Computed values

the reaction SiH2* → SiH* + H* on Ir(211) / harmonic transition-state theory on rev-vdW-DF2 (remark: this method missed its lab check on barriers; the saddle is mainly another motion than the bond's breaking) / log10 of the forward rate coefficient in s⁻¹ at 200 °C: 12.2 / log10 of the forward rate coefficient in s⁻¹ at 300 °C: 12.2 / log10 of the forward rate coefficient in s⁻¹ at 400 °C: 12.3 / log₁₀(k_−1/s⁻¹), reverse step, per site with θ = 1 for each reacting adsorbate, T = 300 °C: -2.8
layered hexagonal (held flat) Zn0.67Mg0.33O with Sn on 2.08% of the cation sites and compensating vacancies on 2.08% of the cation sites, stress-free, one quasi-random Zn30Mg16SnO48 cell / r²SCAN+rVV10 (remark: not checked against measurements) / E − E<sub>wz</sub>: 12.1 meV per formula unit
single Mn adatom on 1L-WS<sub>2</sub>, without surface reaction / HSE06+D3(BJ)//r²SCAN+rVV10 (remark: the same calculation in r2SCAN+rVV10 missed its lab check) / adatom adsorption energy vs. free atom, sign chosen so that positive means bound: 0.44 eV
O vacancy in a TaN(001)/amorphous HfO<sub>2</sub>/TaN(001) stack, N = 8.0×10¹³ cm⁻², a-HfO<sub>2</sub> site coordinated to 4 Hf, 5.7 Å from the electrode's outermost plane at interface 2 / DFT (r2SCAN) (remark: one site in one model) / charge state adopted at the electrode's Fermi energy: 0.00 e / number of electrons transferred from the defect to the electrode (Bader): -0.01 / shortest distance between Hf atoms across the vacancy: 3.20 Å
hydrolytic cleavage of the silicon–germanium bond of the SiGe model compound SiH<sub>2</sub>(OH)-GeH<sub>3</sub> by H2O in an aqueous medium, 3 additional explicit water molecules, pure water, associative mechanism / ωB97M-V/SMD//B3LYP-D4 (remark: this method missed its lab check; in ωB97M-V/SMD it lies below a neighboring minimum, so is no barrier from that side) / G(TS1) − ΣG(isolated reactants) at 25 °C (Si–O bond formation and 2 H transfers): 83.0 kJ/mol / Gibbs free energy change ΔG on going from the separated reactants to the second TS (Si–Ge scission) at 25 °C: 83.7 kJ/mol
gaseous Si(NEt2), name: (diethylamido)silicon / binary-encounter-Bethe (BEB) theory on Hartree-Fock orbitals with an ωB97M-V threshold (remark: not checked against measurements) / maximum total ionisation cross section by electron impact: 16.6 Å² / electron energy at the peak of the ionisation cross section: 68 eV
(111) CaF<sub>2</sub> surface, reaction Ca* + 2 F* + Al(CH3)3(g) → Ca vacancy + CaF(CH3)(g) + AlF(CH3)2(g) at a top Ca atom (originally bonded to 7 F), in-plane supercell area: 1.52 nm2 / RPBE//r²SCAN+rVV10 (remark: r2SCAN+rVV10 missed its lab check on which materials etch) / ΔE<sub>overall</sub> per atom removed: 5.34 eV
amorphous form of AlF<sub>3</sub>, ligand transfer F* + SiHCl(CH3)2 → Cl* + SiHF(CH3)2, which hands Cl to a top Al atom (originally bonded to 5 F), in-plane supercell area: 1.39 nm2 / HSE06-D3(BJ)//r²SCAN+rVV10 (remark: not checked against measurements; one site of one small amorphous model) / reactant adsorption energy before reaction (negative means binding): -1.15 eV / reaction energy from the separated reactants to the separated products: -0.07 eV / reaction energy with products still adsorbed, relative to the separated reactants: -0.47 eV / product desorption energy: 0.40 eV
gas-phase dissociation SH(NEt2) → S(NEt2) + H / PBE0-D3(BJ)//ωB97X-D3(BJ) (remark: not checked against measurements) / D_0: 2.77 eV
amorphous In-Ga-Zn oxide (In:Ga:Zn = 3:1:2), Zn atom (bonded to 4 O; 3.42 Å from the defect) at an O vacancy (charge +2; the missing O was bonded to 2 In and 1 Ga; nearest metals In at 2.2 Å, In at 2.5 Å, Ga at 3.0 Å, Ga at 3.1 Å and In at 3.3 Å) / HSE06 on r²SCAN geometries (remark: such values missed their lab check; a learned potential made the glass; includes a lasting rearrangement of the glass) / zinc-67 quadrupolar coupling C_Q: 27.1 MHz
polar dissociation of an isolated ReO<sub>3</sub>H molecule to ReO<sub>2</sub>H⁺ and O⁻ by electron impact / PBE0-D3(BJ)//ωB97X-D3(BJ) (remark: not checked against measurements) / thermodynamic threshold energy at 0 K: 14.60 eV
the gas-phase reaction AlH2(iPr-amd) → AlH(CH3CH(CH3)NC(CH2)NCH(CH3)CH3) + H2, iPr-amd: N,N'-diisopropylacetamidinate / optB88-vdW//PBE0-D3(BJ) (remark: not checked against measurements) / 298 K enthalpy of reaction: 146.7 kJ/mol
Ge in Fd-3m, interstitial Na at the coherent twin boundary on (111), charge +1 / r²SCAN (VASP) / net atomic charge of Na from Bader analysis, lowest-energy site in the fault: 0.8 e / minimum Na–Ge separation for the most stable site within the fault: 2.739 Å / Bader charge of Na far from the fault: 0.8 e / shortest nearest-neighbour distance d(Na–Ge) at a site remote from the fault: 2.606 Å
Si-I, pair made of S on a lattice site and interstitial Ni, total magnetization (μB): 0 for q = 0, 1 for q = -1, metastable minimum for q = 0 / DD-r²SCAN + one-dimensional multiphonon theory with HSE06 coupling (remark: it has rearranged away from the named sites; from an extrapolated curve; other routes probably dominate; such values missed their lab check badly, and real capture can be far faster) / electron trapping cross-section at 300 K, direct multiphonon mechanism, trap charge 0 before capture: 6.8e-19 cm²
α-quartz SiO<sub>2</sub> in P3<sub>2</sub>21, no. 154, pair made of Al on the Si site and interstitial H, charge -1, spin 1/2, about C1 symmetry, nucleus: Al with 4 O at 1.72 to 1.73 Å, part of the defect, 2.44 Å from the atom with the most spin / hybrid DFT (HSE06) (remark: this charge is never the stable one; the isotropic part lacks core polarization) / smallest-magnitude principal component of A(²⁷Al): -4.96 MHz / intermediate-magnitude principal component of A(²⁷Al): -7.50 MHz / aluminum-27 A-tensor principal value with the largest magnitude: -7.60 MHz
adsorbed SiHF<sub>3</sub> on Ni–Si-terminated NiSi(010) (lattice constants ordered b < a < c) / optB88-vdW//rev-vdW-DF2 (remark: the same calculation in rev-vdW-DF2 missed its lab check on binding energies; some starts fell apart, so it may be short-lived) / G<sub>ads</sub> (harmonic), 10 Pa, 200 °C: 0.78 eV / G<sub>ads</sub> (harmonic), 10 Pa, 300 °C: 1.02 eV / G<sub>ads</sub> (harmonic), 10 Pa, 400 °C: 1.25 eV
gas-phase TaF<sub>2</sub>(NH<sub>2</sub>) fragmentation yielding TaF<sub>2</sub> and NH<sub>2</sub> / PBE0-D3(BJ)//ωB97X-D3(BJ) (remark: not checked against measurements; a ground state's spin is unsure) / D_0: 4.32 eV
L10 TiGa in P4/mmm, (111) top surface, current in that plane and perpendicular to [1-10], single crystal with fully diffuse surfaces / r²SCAN + a Boltzmann size-effect model (remark: not checked against measurements; its bulk resistivity comes from a calculation that missed its lab check) / film resistivity ρ at t = 5 nm, T = 295 K: 36.6 μΩ cm / film resistivity ρ at t = 10 nm, T = 295 K: 29.4 μΩ cm / film resistivity ρ at t = 20 nm, T = 295 K: 25.6 μΩ cm
amorphous Ga-Zn mixed oxide with a molar Ga-to-Zn ratio of 5:1, Ga atom (bonded to 4 O; 3.63 Å from the defect) at interstitial H (charge +1; as a hydroxyl; nearest metals Ga at 2.5 Å, Zn at 2.6 Å, Ga at 2.8 Å, Ga at 3.4 Å and Zn at 3.5 Å) / DFT (r2SCAN) (remark: such values missed their lab check; a learned potential made the glass; includes a lasting rearrangement of the glass) / ⁷¹Ga quadrupole coupling constant (C_Q): 28.4 MHz / asymmetry parameter η of the electric field gradient tensor: 0.57
an interstitial O2 molecule in amorphous In-Ga-Zn oxide (In:Ga:Zn = 10:1:1) / DFT (r2SCAN) (remark: a learned potential made the glass; not checked against measurements, and a related check on crystals missed) / standard deviation over sites beside voids of the effective correlation energy U: 0.36 eV
an O vacancy in amorphous In-Ga-Zn oxide (In:Ga:Zn = 2:1:1), 171-atom sample no. 7 / HSE06 (relaxed in HSE06) + transition-state theory with r²SCAN prefactors (remark: a learned potential made the glass; not checked against measurements; corrected for the glass's own relaxation) / log₁₀ D<sub>q</sub> (cm² s⁻¹), q = +2, at 100 °C: -18.1 / log₁₀ D<sub>q</sub> (cm² s⁻¹), q = +2, at 200 °C: -14.6 / log₁₀ D<sub>q</sub> (cm² s⁻¹), q = +2, at 300 °C: -12.4 / log₁₀ D<sub>q</sub> (cm² s⁻¹), q = +2, at 400 °C: -10.9
one Sn atom on free-standing graphene with a divacancy, at its deepest site / r²SCAN+rVV10 / vertical distance from the sheet midplane: 0.46 Å / atoms-in-molecules (AIM) charge on Sn: 1.58 e / Hirshfeld atomic spin moment, Sn: 0.00 μB / net spin magnetization: 0 μB / shortest Sn-C distance: 2.05 Å
gas-phase dissociative ionization e⁻ + Si(OH)3(OMe) → Si(OH)2(OMe)⁺ + OH + 2 e⁻ / ωB97M-V//ωB97X-D3(BJ) (remark: not checked against measurements) / thermodynamic threshold energy at 0 K: 12.27 eV
Al(CH3)3 adsorbed on the bare NiO(100) surface, associative (non-dissociative) adsorption at 0.73 nm⁻² / HSE06-D3//r²SCAN+rVV10 (remark: not checked against measurements; no Hubbard U) / adsorption energy with respect to half a free trimethylaluminum dimer: -1.79 eV